- alpha-quartz SiO2, phosphorus-oxygen pair (P(Si)–O(i)), charge 0, spin 1/2, about C2 symmetry, nucleus: Si with 4 O at 1.61 to 1.62 Å, 3.2 Å from the atom with the most spin, mean of 2 alike: DD-PBE0 on HSE06 geometries (remark: the isotropic part lacks core polarization) ²⁹Si isotropic hyperfine coupling constant 4.73 MHz, anisotropic part b of the silicon-29 hyperfine interaction (where A∥ = a + 2b) -0.42 MHz